formula & symmetry & case & method & remark & electron affinity [eV] \\
\hline
ordered In$_{0.5}$Ga$_{0.5}$S & Cm & freestanding sheet, 1-layer slab & rev-vdW-DF2 & doubtful & 3.9 \\
Pb$_{4}$SnS$_{4}$Se(010) & Cm & t$_{film}$ = 6.3 Å & PBEsol & - & 3.9 \\
BiInSb$_{2}$Se$_{6}$ & Cm & freestanding sheet, 1-layer slab & r2SCAN+D3(BJ) & doubtful & 4.6 \\
TbVO4 & I41/amd & (100) surface, 10.7 Å film & r²SCAN & - & 4.6 \\